Calculated properties

When a surface Hf atom (bonded to 6 O, and to Cl of the adsorbate; 1.1 Å below the adsorbate-free surface's top heavy atom) beside intact adsorbed BCl3 on bare (001) surface of monoclinic HfO2 (coverage 0.95 per nm²) is calculated with PBEsol ΔSCF on r2SCAN+rVV10 geometries (remark: its lab check passed, but had no case like this; the surface is metastable, as it has a lower form; at best metastable, as a reacted form is lower; a bond of the surface opens; less sure for a transition metal in a compound), the core-level Hf 4f7/2 binding-energy shift (relative to the substrate's own line) is -0.25 eV.
When a titanium adatom on iridium (100) is calculated with RPBE (remark: the same calculation in r2SCAN+rVV10 missed its lab check on metal adatoms), the adsorption energy from the free atom (negative if bound) is -6.821 eV.
We ran G0W0 from r2SCAN + r2SCAN+rVV10 relaxation energies on an Er-for-Mo substitution in α-MoTe2 (remark: a charge may not be stable; not converged with the cell's size; not checked against measurements; 4f levels left out) and found that its transition level above valence band (-2/-3) is 1.03 eV.
When aqueous Ge-Sn oxidation by CH3CO3H (GeSn cluster model: Ge(OH)3-SnH3) (3 further explicit waters, etchant at 1 mol/L, multistep oxidation) is calculated with ωB97M-V/C-PCM//B3LYP-D4 (remark: this method missed its lab check), the Gibbs energy of the intermediate relative to the separated reactants (adduct, 25 °C) is 30.0 kJ/mol and the Gibbs energy of the second transition state relative to the separated reactants (Sn-O forms, Ge-Sn breaks, O-O breaks and 2 H transfers, 25 °C) is 88.4 kJ/mol.
When the gas-phase protolysis Ni(tmeda)Cl2 + CH3CH(CH3)OH → Ni(CH3CH(CH3)O)(tmeda)Cl + HCl (tmeda: tetramethylethylenediamine) is calculated with PW6B95-D3(BJ)//ωB97X-D3(BJ) (remark: the same calculation in ωB97M-V missed its lab check on transition metals' reaction enthalpies), the reaction enthalpy at 298 K is 95.1 kJ/mol.
We ran rev-vdW-DF2 on an ordered monolayer of the thiol C6H5F9S (R-SH → RS* + ½ H2, R = 1H,1H,2H,2H-perfluorohexyl) on adsorbate-free Ru(0001) surface (2.65 molecules per nm², 1 per cell) (remark: not checked against measurements) and found that its reaction energy per molecule (from the uncoated surface and the gas, negative if favourable) is -2.66 eV, its reaction energy per area (from the uncoated surface and the gas, negative if favourable) is -7.0 eV/nm² and its work function of the uncoated surface is 5.35 eV.
We ran rev-vdW-DF2 on RuCl2(CO)3 adsorbed on Ru/Si-terminated CsCl-type RuSi(110) precovered with 4.1 I per nm² (0.97 nm² cell) and found that its net Bader charge on the adsorbate is -0.31 e, its work function change on adsorption is -0.13 eV and its highest harmonic wavenumber of the adsorbate is 2088 cm-1.
When gas-phase ligand exchange between TiH2Cl2 and BH3 to form TiH3Cl and BH2Cl is calculated with collision-limit rate theory on PW6B95-D3(BJ)//ωB97X-D3(BJ) (remark: not checked against measurements; no saddle was found, and the real rate may be far lower; the pair may be trapped as a complex), the log10 of an upper bound on the rate constant in cm³ molecule⁻¹ s⁻¹ (100 °C, high-pressure limit) is -24.0, the log10 of an upper bound on the rate constant in cm³ molecule⁻¹ s⁻¹ (200 °C, high-pressure limit) is -20.8, the log10 of an upper bound on the rate constant in cm³ molecule⁻¹ s⁻¹ (300 °C, high-pressure limit) is -18.6 and the log10 of an upper bound on the rate constant in cm³ molecule⁻¹ s⁻¹ (400 °C, high-pressure limit) is -17.1.
When the band of the rock of NH2 bonded to Si (the higher in wavenumber of 2 such; 2 modes per cell) at the reacting site after the step Ru(chd)(CO)3 → Ru(chd)(CO)2* + CO (chd = 1,3-cyclohexadiene) on β-Si3N4(0001) (NH2: 6.0 nm⁻², NH: 6.0 nm⁻²) (1.5 nm² cell) is calculated with DFT-PBEsol (remark: not checked against measurements; the product may have lower forms; less sure, as it couples to atoms that were held), the infrared intensity (per cell, field normal to the surface) is 2.7 km/mol.
When anatase-phase TiO2 (space group I41/amd) with 6.25% of the Ti atoms replaced by Sb (1.8×10²¹ cm⁻³) (periodic array of neutral dopants, at the undoped r2SCAN lattice, no spin-orbit coupling) is calculated with HSE06 on r2SCAN geometries (remark: not checked against measurements), the number of free electrons per dopant is 1 and the calculated band gap of the undoped host is 3.605 eV.
We ran transition-state theory on r2SCAN+rVV10 on the reaction O-Zr(C5H5)(NMe2)2* + H2O → O-Zr(C5H5)(NMe2)(OH)* + HNMe2 (co-reactant's ligand exchange; following O-H* + ZrCp(NMe2)3 → O-Zr(C5H5)(NMe2)2* + HNMe2; the grafted Zr is bonded to two O and one OH of the surface) on (001) surface of monoclinic ZrO2, hydroxylated with 7.5 bridging OH per nm² (1.07 nm² cell) (remark: this method missed its lab check on barriers; a higher saddle may lie on the way; the barrier may be largely the molecule's release from another site) and found that its log10 of the rate constant of crossing the barrier in s⁻¹ (from the adsorbed state, 400 °C) is 6.6.
When GdScO3 perovskite ((111) film at +2% biaxial strain, space group P21/c) is calculated with DD-PBE0 on r2SCAN+rVV10 geometries (remark: not checked against measurements; 4f levels left out), the calculated band gap is 6.7 eV.
We ran RPBE on interstitial oxygen at the coincidence interface of MoSi2(110) (tetragonal) with Ru(0001) (one solute atom per 1.24 nm², matched at 7:19 surface cells, rotated by 4.2°, Ru strained by 1.6% and 1.3%) (remark: not checked against measurements; an idealized interface, with no sites tried inside the Ru) and found that its segregation energy from an interstitial site in bulk MoSi2 (negative if bound) (most stable site) is -1.52 eV.
We ran r2SCAN+rVV10 on polar orthorhombic ZrO2 (space group Pca2_1) with 3.12% of the cations replaced by Sc and 3.12% by V (stress-free, one quasi-random Zr30ScVO64 cell, uniform polarization reversal with oxygen crossing the cation planes, through Pbcm) (remark: not checked against measurements) and found that its switching barrier is 124.9 meV per formula unit, its energy of the reversed state relative to the start, with the dopants left in place is -1.0 meV per formula unit and its spontaneous polarization (half the charge switched along c) is 71.2 μC/cm².
We ran PBEsol ΔSCF on r2SCAN+rVV10 geometries on a Si atom (bonded to 3 H and N, and to 2 Cu of the surface) of intact adsorbed (di-sec-butylamino)silane on bare Cu(111) slab (coverage 1.14 per nm²) (remark: its lab check passed, but had no case like this) and found that its core-level Si 2p3/2 binding energy (from the Fermi level, calibrated to one measured line) is 100.47 eV.
When the intermediate in the aqueous cleavage of the Si-O bond of Si(CH2OH)(OH)2-OSiH3 (a cluster model of a low-k film or a silane's monolayer) by F⁻ (3 further explicit waters, etchant at 1 mol/L, associative path; at this point: adduct) is calculated with B3LYP-D4/C-PCM, the Si-O distance (bond to the leaving group) is 1.772 Å, the Si-F distance (new bond) is 1.777 Å and the angle between the new bond and the bond to the leaving group is 180 degrees.
When a single Bi adatom on bare GaN(10-10) is calculated with rev-vdW-DF2 (remark: the same calculation in r2SCAN+rVV10 missed its lab check on barriers), the hopping diffusion barrier in the easiest direction is 0.688 eV and the hopping diffusion barrier in the second easiest direction is 1.432 eV.
When the reaction SiH2Cl2* → SiH2Cl* + Cl* on Co/Si-terminated CoSi(100) precovered with 3.2 Me-amd per nm² (1.56 nm² cell, Me-amd: N,N'-dimethylacetamidinate) is calculated with harmonic transition-state theory on optB88-vdW//rev-vdW-DF2 (remark: the same calculation in rev-vdW-DF2 missed its lab check on clean surfaces' barriers; the layer has a lower arrangement that the search missed; any barrier to entering the layer is left out), the log10 of the reaction probability per collision from the gas (300 °C, if the layer doesn't block it) is -4.4.
When an In atom (bonded to 6 O; to 5 O without the defect; 2.99 Å from the defect) at an O vacancy (charge +2; the missing O was bonded to 4 In; nearest metals In at 2.2 Å, In at 2.4 Å, In at 2.5 Å, In at 2.5 Å and In at 3.0 Å) in In-Ga-Zn oxide (amorphous, 3:2:1 metal atomic ratio) is calculated with DFT-r2SCAN (remark: such values missed their lab check, which had only other elements; a learned potential made the glass), the quadrupole coupling C_Q of ¹¹⁵In is 232 MHz and the field-gradient asymmetry η is 0.59.
We ran a mean-field microkinetic model on optB88-vdW//rev-vdW-DF2 (worse than guessing on published processes) on Mo2N thermal ALD using Mo(C6H6)2 as the first precursor and N2H4 as the second, on the Mo/N-terminated β-Mo2N(001) substrate (doses: 10 Pa for 2 s then 100 Pa for 10 s, with 5 s purges) (remark: this model missed its lab check; the model lacks some of a nitride's states, so a lack of growth may be false; the model has no sink for the precursor's carbon, so any that stays limits growth; saturation is unsure, as dense layers rebuild the surface; no growth of Mo2N; that may be false, as this functional puts deposition too far uphill; the lack of growth may be false, as a ligand can't leave in the model) and found that its net Mo growth per cycle (100 °C) is 0.00 atoms/nm² and its net N growth per cycle (100 °C) is 0.00 atoms/nm².
When an O atom (bonded to 3 Ga; 3.90 Å from the defect) at an O vacancy (charge +2; the missing O was bonded to 3 Ga; nearest metals Ga at 2.7 Å, Ga at 2.7 Å, Ga at 3.3 Å, Zn at 3.3 Å and Ga at 3.3 Å) in amorphous Ga-Zn oxide (Ga:Zn = 2:1) is calculated with HSE06 on r2SCAN geometries (remark: such values missed their lab check; a learned potential made the glass), the quadrupole coupling C_Q of ¹⁷O is 5.97 MHz.
When a C atom (in C4FeO4; bonded to O and Fe; one of 4 alike) of the adsorbed product of the step Fe(CO)5 → Fe(CO)4* + CO on α-cristobalite SiO2(101) with 4.9 single silanols per nm² (coverage 0.61 per nm²) is calculated with PBEsol ΔSCF on r2SCAN+rVV10 geometries (remark: its lab check passed, but had no case like this; the product may have lower forms; less sure, as electrons probably drifted into a level that the hole pulls down), the core-level C 1s binding energy (from the vacuum level of the adsorbate-free surface, calibrated to one measured line) is 292.47 eV.
When the reaction Y-O + H2 → Y-H + H-O of one molecule with one Y-O bond in a-Y2O3 (at one 2.28 Å bond picked for a low product, with the attacked Y bonded to 6 O, and the leaving O to 4 Y at angles of 89°, 100° and 134° to the bond) is calculated with r2SCAN+rVV10 (remark: this method missed its lab check on reaction energies; a learned potential made the glass; other bonds change too; the search is unsure in glasses with a metal; the attacked bond doesn't fully break), the reaction energy (from the free gas and the empty glass, negative if favourable) is -0.11 eV.
When a shorted metal-ferroelectric-metal structure of Pca2_1 Hf0.5Zr0.5O2(001) with Ta-terminated TaN(111) as top and bottom electrodes (10 cation planes thick, ordered alloy, rock-salt TaN strained to fit the film, abrupt single-domain model, polarization counted from cubic fluorite, planes counted from the interface that the polarization points away from) is calculated with r2SCAN+rVV10 (remark: not checked against measurements; an electrode reconstructed), the out-of-plane polar cation-anion offset in cation plane 8 is 0.32 Å and the out-of-plane polar cation-anion offset in cation plane 9 is 0.32 Å.
We ran DFT-r2SCAN on interstitial C near the interface of SiO2 on 4H-SiC(1-100) (0.6 Å into the amorphous SiO2 from interface 2, bonded to 1 O + 1 Si at charge +2, bonded to 3 Si at charge -2) (remark: one site in one model; includes a wider rearrangement of the stack; its rebonding leaves an atom further out short of a bond; the defect moves or rebonds away from this site; the same calculation in HSE06 missed its lab check) and found that its effective correlation energy U (charge -1) is 0.66 eV.
We ran binary-encounter-Bethe (BEB) theory on G0W0 levels//ωB97X-D3(BJ) on gaseous GaFCl (name: chlorofluorogallium) (remark: not checked against measurements) and found that its electron energy at the peak of the ionization cross section is 84 eV.
We ran DFT-PBEsol on Mg-doped, O-deficient Pca2_1 ZrO2 with Mg on 3.12% of cation sites and O vacancies on 1.56% (charge-compensating) plus 3.12% (uncompensated) of the O sites (stress-free, one quasi-random Zr31MgO61 cell, single domain, axis 1 the long one and 3 along the polarization as counted from fluorite) (remark: not checked against measurements) and found that its piezoelectric constant d31 is 0.3 pm/V, its piezoelectric constant d32 is -2.6 pm/V, its piezoelectric constant d15 is 0.6 pm/V and its piezoelectric constant d24 is 15.7 pm/V.
We ran LAK on r2SCAN geometries on an O atom (bonded to 2 Ga and 2 Zn; 2.73 Å from the defect) at an O vacancy (charge +2; the missing O was bonded to 1 Ga and 3 Zn; nearest metals Zn at 2.3 Å, Zn at 2.5 Å, Zn at 2.6 Å, Ga at 2.8 Å and Zn at 3.2 Å) in In-Ga-Zn oxide (amorphous, 1:3:6 metal atomic ratio) (remark: such values missed their lab check; a learned potential made the glass; includes a lasting rearrangement of the glass) and found that its quadrupole coupling C_Q of ¹⁷O is 3.61 MHz.
When Sn_Al substitution at the Σ3 (111)[1-10] STGB in CsCl-type NiAl (7.04 solute atoms per nm²) is calculated with r2SCAN + Landauer transport (remark: this method missed its lab check on pure metals' clean boundaries; may not be converged), the specific resistance added to the clean boundary's is -0.059 fΩ m², the specific resistance is 0.640 fΩ m², the mean electron reflection probability is 40.9 % and the Landauer conductance per area is 0.6383 ×10¹⁵ S/m².
We ran DFT-HSE06 on an Al-for-Si substitution adjacent to a vanadium-for-Si substitution in 4H-SiC (P63mc) (4H polytype, charge -1, spin 1/2, on the hexagonal site of Si and the quasi-cubic site of Si, about Cs symmetry, nucleus: Si with 4 C at 1.86 to 1.89 Å, 3.1 Å from the atom with the most spin, mean of 4 alike) (remark: the isotropic part lacks core polarization) and found that its principal ²⁹Si hyperfine value (smallest in size) is -24.4 MHz, its principal ²⁹Si hyperfine value (middle in size) is -24.8 MHz and its principal ²⁹Si hyperfine value (largest in size) is -29.3 MHz.
When an In atom (bonded to 6 O; 2.41 Å from the defect) at an O vacancy (charge +2; the missing O was bonded to 3 In and 1 Zn; nearest metals In at 2.1 Å, In at 2.4 Å, In at 2.7 Å, Zn at 2.8 Å and Zn at 3.4 Å) in amorphous In-Ga-Zn oxide (In:Ga:Zn = 2:1:3) is calculated with HSE06 on r2SCAN geometries (remark: such values missed their lab check, which had only other elements; a learned potential made the glass; includes a lasting rearrangement of the glass), the quadrupole coupling C_Q of ¹¹⁵In is -175 MHz.
When a C atom (in C5HF6O2; bonded to 3 F and C; one of 2 alike) of reacted hexafluoroacetylacetone (enol) (split into C5HF6O2 (on Zn) and H (on O)) on fluorinated wurtzite-phase ZnO(10-10) carrying 11.9 F/nm² (coverage 0.75 per nm²) is calculated with PBEsol ΔSCF on r2SCAN+rVV10 geometries (remark: its lab check passed, but had no case like this; the surface is metastable, as it has a lower form; other products may be lower), the core-level C 1s binding energy (from the vacuum level of the adsorbate-free surface, calibrated to one measured line) is 297.97 eV.